DFT results

At the B3LYP-D4/C-PCM with no outer waters level, [Hg(OH)2(H2O)](aq) (T-shaped, singlet) shows a bond length R(Hg–OH) of 2.008 Å and a Hg–OH2 bond length of 2.809 Å.